{"formula": "borophosphosilicate glass with three B and two P to 14 Si (modelled as Si28B6P4O75)", "case": "reaction P-O + HCl → P-Cl + H-O of one molecule with one P-O bond, at one 1.57 Å bond picked as typical, with the attacked P bonded to 4 O, and the leaving O to 1 P and 1 Si at an angle of 123° to the bond", "xc": "PBE0-D3(BJ) on r2SCAN+rVV10 geometries", "remark": "the glass is a bond-switching model", "theoretical supercell bandgap at the Γ point prior to insertion of the molecule [eV]": 7.81, "theoretical cell bandgap at the Γ point with the molecule adjacent, prior to reaction [eV]": 7.26, "theoretical E_g(Γ) at the transition state [eV]": 6.18, "theoretical zone-center band gap of the reacted supercell [eV]": 7.79}
{"formula": "vitreous InGaZnO4", "case": "reaction Zn-O + HCl → Zn-Cl + H-O of one molecule with one Zn-O bond, at one 1.97 Å bond picked for a low product, with the attacked Zn bonded to 4 O, and the leaving O to 2 Zn and 2 In at angles of 84°, 113° and 166° to the bond", "xc": "r2SCAN+rVV10", "remark": "a learned potential made the glass; the molecule falls apart with no barrier; the attacked bond doesn't fully break", "theoretical zone-center band gap of the reacted supercell [eV]": 1.39}
{"formula": "vitreous Zr2Al2O7", "case": "reaction Zr-O + HCl → Zr-Cl + H-O of one molecule with one Zr-O bond, attack at Zr in 8-fold O coordination, breaking a typical 2.32 Å bond to O, which has 2 Al and 2 Zr nearest neighbors and bond angles of 95°, 97° and 107° with that bond", "xc": "PBE0-D3(BJ) on r2SCAN+rVV10 geometries", "remark": "a learned potential made the glass", "theoretical supercell bandgap at the Γ point prior to insertion of the molecule [eV]": 6.20}
{"formula": "vitreous CaMgSi2O6", "case": "reaction Ca-O + H2 → Ca-H + H-O of one molecule with one Ca-O bond, typical Ca–O bond of 2.33 Å, with 8 O around the attacked Ca and 1 Si, 1 Mg and 2 Ca on the leaving O, at angles of 84°, 91° and 140° to the bond", "xc": "PBE0-D3(BJ) on r2SCAN+rVV10 geometries", "remark": "a learned potential made the glass", "theoretical supercell bandgap at the Γ point prior to insertion of the molecule [eV]": 6.69, "theoretical cell bandgap at the Γ point with the molecule adjacent, prior to reaction [eV]": 6.77, "theoretical E_g(Γ) at the transition state [eV]": 6.18, "theoretical zone-center band gap of the reacted supercell [eV]": 6.18}
{"formula": "vitreous GeSe2", "case": "reaction Ge-Se + NH3 → Ge-NH2 + H-Se of one molecule with one Ge-Se bond, one typical bond, r = 2.4 Å, θ(Ge–Se–Ge) = 101°, nearest neighbors of attacked Ge: 4 Se, of leaving Se: 2 Ge", "xc": "PBE0-D3(BJ) on r2SCAN+rVV10 geometries", "remark": "a learned potential made the glass", "theoretical supercell bandgap at the Γ point prior to insertion of the molecule [eV]": 2.25, "theoretical cell bandgap at the Γ point with the molecule adjacent, prior to reaction [eV]": 2.11, "theoretical zone-center band gap of the reacted supercell [eV]": 2.28}
{"formula": "vitreous La2Si2O7", "case": "reaction La-O + HCl → La-Cl + H-O of one molecule with one La-O bond, one site picked for a low TS, d(La–O) = 2.41 Å, CN(attacked La) = 7 O, CN(leaving O) = 1 Si + 2 La, angles to the bond at O = 97°, 121°", "xc": "PBE0-D3(BJ) on r2SCAN+rVV10 geometries", "remark": "a learned potential made the glass", "theoretical supercell bandgap at the Γ point prior to insertion of the molecule [eV]": 6.68}
{"formula": "vitreous SrTiO3", "case": "reaction Sr-O + H2 → Sr-H + H-O of one molecule with one Sr-O bond, site picked for a low product: 2.47 Å bond, attacked Sr coordinated by 8 O, leaving O coordinated by 1 Ti and 2 Sr at 102°, 117° to the bond", "xc": "PBE0-D3(BJ) on r2SCAN+rVV10 geometries", "remark": "a learned potential made the glass", "theoretical supercell bandgap at the Γ point prior to insertion of the molecule [eV]": 5.65, "theoretical cell bandgap at the Γ point with the molecule adjacent, prior to reaction [eV]": 5.65}
{"formula": "vitreous As2Se3", "case": "reaction Se-Se + HCl → Se-Cl + H-Se of one molecule with one Se-Se bond, at one 2.35 Å bond picked for a low transition state and for a low product, with the attacked Se bonded to 1 Se and 1 As, and the leaving Se to 1 Se and 1 As at an angle of 92° to the bond", "xc": "PBE0-D3(BJ) on r2SCAN+rVV10 geometries", "remark": "a learned potential made the glass; the highest of 2 saddles", "theoretical E_g(Γ) at the transition state [eV]": 2.53}
{"formula": "amorphous SiBCN with 8% H (modelled as Si28B24N54C8H10)", "case": "reaction B-N + CH3OH → B-OCH3 + H-N of one molecule with one B-N bond, at one 1.44 Å bond picked as typical, with the attacked B bonded to 2 N and 1 C, and the leaving N to 2 B and 1 Si at angles of 117° and 121° to the bond", "xc": "PBE0-D3(BJ) on r2SCAN+rVV10 geometries", "remark": "the glass is a bond-switching model; this glass's gap and easiest reactions may be those of defects; the attacked bond doesn't fully break", "theoretical E_g(Γ) at the transition state [eV]": 4.47, "theoretical zone-center band gap of the reacted supercell [eV]": 4.10}
{"formula": "vitreous TiSi2O6", "case": "reaction Si-O + NH3 → Si-NH2 + H-O of one molecule with one Si-O bond, one 1.61 Å bond screened for low product energy, nearest neighbours 4 O for the attacked Si and 1 Si plus 1 Ti for the leaving O, whose bond angle is 159°", "xc": "PBE0-D3(BJ) on r2SCAN+rVV10 geometries", "remark": "a learned potential made the glass; the highest of 3 saddles", "theoretical E_g(Γ) at the transition state [eV]": 5.87}
{"formula": "vitreous GeSe", "case": "reaction Ge-Se + CH3OH → Ge-OCH3 + H-Se of one molecule with one Ge-Se bond, at one 2.58 Å bond picked as typical, with the attacked Ge bonded to 2 Se and 1 Ge, and the leaving Se to 3 Ge at angles of 92° and 93° to the bond", "xc": "PBE0-D3(BJ) on r2SCAN+rVV10 geometries", "remark": "a learned potential made the glass", "theoretical supercell bandgap at the Γ point prior to insertion of the molecule [eV]": 1.97, "theoretical cell bandgap at the Γ point with the molecule adjacent, prior to reaction [eV]": 1.93, "theoretical E_g(Γ) at the transition state [eV]": 1.88, "theoretical zone-center band gap of the reacted supercell [eV]": 1.83}
{"formula": "vitreous MgAl2O4", "case": "reaction Al-O + HF → Al-F + H-O of one molecule with one Al-O bond, attack on Al with 4 O ligands, at one bond of length 1.76 Å selected for a low TS, leaving O attached to 2 Al and 1 Mg at 109° and 151° relative to the bond", "xc": "PBE0-D3(BJ) on r2SCAN+rVV10 geometries", "remark": "a learned potential made the glass; the attacked bond doesn't fully break; a higher saddle may lie on the way", "theoretical E_g(Γ) at the transition state [eV]": 6.10}